## isolated Mo adatom on Pt(100)
transition-state theory on RPBE with r²SCAN+rVV10's prefactor results
remark: the same calculation in r2SCAN+rVV10 missed its lab check on barriers; the adatom is metastable, as it's lower once it enters or rearranges the surface; the prefactor is assumed, and may be tenfold off; only a scale, as the barrier is under 3 kT
adatom-surface atom exchange rate per path at 25 °C: 4.8e+12 s⁻¹
adatom-surface atom exchange rate per path at 100 °C: 4.9e+12 s⁻¹
adatom-surface atom exchange rate per path at 250 °C: 5e+12 s⁻¹
adatom-surface atom exchange rate per path at 400 °C: 5e+12 s⁻¹

## isolated Mo adatom on Ag(100)
transition-state theory on PBEsol with r²SCAN+rVV10's prefactor results
remark: the same calculation in r2SCAN+rVV10 missed its lab check on barriers; the prefactor is assumed, and may be tenfold off
adatom-surface atom exchange rate per path at 25 °C: 190 s⁻¹
adatom-surface atom exchange rate per path at 100 °C: 21000 s⁻¹
adatom-surface atom exchange rate per path at 250 °C: 4.4e+06 s⁻¹
adatom-surface atom exchange rate per path at 400 °C: 8.5e+07 s⁻¹